1. Si9Sb (R3m): HSE06 with spin-orbit coupling energy gap Eg from the HSE06 hybrid functional with spin–orbit interaction 0.80 eV, HSE06 spin-splitting energy ΔE at the VBM 0.000 meV, VBM Rashba splitting coefficient calculated with HSE06 0.00 eV Å, HSE06 spin splitting at the conduction band minimum 1 meV, valley splitting energy at the top of the valence band with the HSE06 hybrid functional 0.000 meV, HSE06+SOC band gap indirectness (E_dir − Eg) 0.90 eV
2. AlSbTe (#12): HSE06 with spin-orbit coupling energy gap Eg from the HSE06 hybrid functional with spin–orbit interaction 1.71 eV, HSE06 spin-splitting energy ΔE at the VBM 0.000 meV, VBM Rashba splitting coefficient calculated with HSE06 0.00 eV Å, HSE06 spin splitting at the conduction band minimum 0.000 meV, αR (CBM, HSE06) 0.00 eV Å, valley splitting energy at the top of the valence band with the HSE06 hybrid functional 0.000 meV